First-principles data

ZnSe, at 1.5 GPa by mBJ -> orientationally averaged effective hole mass (harmonic average) 0.395 m_0 [experiment: ZnSe (zincblende, F-43m) at ambient pressure: hole mass 0.6 m_e]
CrB-type NbB, +2.25% shear strain between [010] and [001] by r²SCAN -> N(E) within ~0.2 eV of EF 0.228 states/eV per atom, ⟨vF⟩ 6.072 10⁵ m/s, intraband plasma frequency ωp (isotropic average) 4.899 eV, ⟨ρλ⟩ (orientational average) 14.27 10⁻¹⁶ Ω m², ΔE vs. the undeformed cell 3.540 meV per atom, shear stress τ 4.442 GPa
B32 NaIn, +1.2% biaxial strain in the (001) plane by GGA-PBE -> N(E) within ~0.2 eV of EF 0.255 states/eV per atom, ⟨vF⟩ 7.308 10⁵ m/s, ΔE vs. the undeformed cell 0.205 meV per atom, ⟨σ∥⟩ (tension positive) 0.230 GPa
B20 PtAl (space group P213) by GGA-PBEsol -> unit-cell edge length a 4.868 angstrom, mass density 12.79 g/cm3, nearest-neighbor distance averaged over all atoms 2.596 angstrom [experiment: a = 4.855 Å (B20), density 12.8 g/cm³ (X-ray)]
trigonal ScInGaN3 (space group P3m1), +2.25% biaxial strain in the (0001) plane, other dimensions held by HSE06 -> computed energy band gap 2.49 eV
rhombohedral AlHfCN (space group R3m) by r²SCAN (remark: doubtful: the gap is so narrow that the bands may be crossed or inverted) -> computed energy band gap 0.12 eV
rock-salt SnAs (space group Fm-3m) by r²SCAN -> atomic volume 23.8 A^3/atom
In2BP3 (space group I-4m2) by GGA-PBE (remark: without LO-TO splitting) -> highest Γ-point phonon frequency 596 cm⁻¹